{"formula": "orthorhombic Al6Ni5Co", "sg": "Cmmm", "xc": "r²SCAN", "electrons per atom (filled shells, Co 3d)": 8.0, "band centre from the Fermi level (filled shells, Co 3d) [eV]": -2.40, "electrons per atom (filled shells, Ni 3d)": 9.0, "band centre from the Fermi level (filled shells, Ni 3d) [eV]": -2.48, "electrons per atom (filled shells, Al 3p)": 2.4, "band centre from the Fermi level (filled shells, Al 3p) [eV]": -4.58}
{"formula": "rhombohedral V8Ti5", "sg": "R-3m", "xc": "r²SCAN", "electrons per atom (filled shells, Ti 3d)": 2.9, "band centre from the Fermi level (filled shells, Ti 3d) [eV]": -1.03, "electrons per atom (filled shells, V 3d)": 4.0, "band centre from the Fermi level (filled shells, V 3d) [eV]": -1.23}
{"formula": "orthorhombic MgSr3Ge2", "sg": "Ibam", "xc": "r²SCAN", "electrons per atom (filled shells, Ge 4s)": 1.7, "band centre from the valence band top (filled shells, Ge 4s) [eV]": -7.42, "electrons per atom (filled shells, Ge 4p)": 4.4, "band centre from the valence band top (filled shells, Ge 4p) [eV]": -1.07}
{"formula": "Ca2Fe2CP2", "sg": "C2/m", "xc": "r²SCAN", "electrons per atom (filled shells, Fe 3d)": 6.9, "band centre from the Fermi level (filled shells, Fe 3d) [eV]": -2.68, "electrons per atom (filled shells, C 2p)": 3.5, "band centre from the Fermi level (filled shells, C 2p) [eV]": -3.43, "electrons per atom (filled shells, P 3p)": 4.2, "band centre from the Fermi level (filled shells, P 3p) [eV]": -3.75}